Calculated properties

* α-cristobalite SiO2(101) with a single-silanol density of 4.9 nm⁻², band of the Si-O stretch of OH bonded to Si (mixed with the bend of OH bonded to Si; motion of the slab's own bonds; the lower in wavenumber of 2 such; one mode per cell) at the reacting site before the step O-MoCl4* + H2O → O-MoCl3(OH)* + HCl (earlier: MoCl5 binds at O-H and loses Cl as HCl), 1.6 nm² supercell: rev-vdW-DF2 (remark: not checked against measurements) infrared intensity (per cell, field normal to the surface) 17 km/mol
* otherwise H-covered Si(110), band of the Ge-H stretch of GeH bonded to three Si (one mode per cell) at the reacting site before the step Cl* + H* → HCl(g) (at two top atoms that face each other across a trough (Ge-Cl and Ge-H)), 1.3 nm² cell: rev-vdW-DF2 (remark: not checked against measurements) infrared intensity (per cell, field normal to the surface) 7.9 km/mol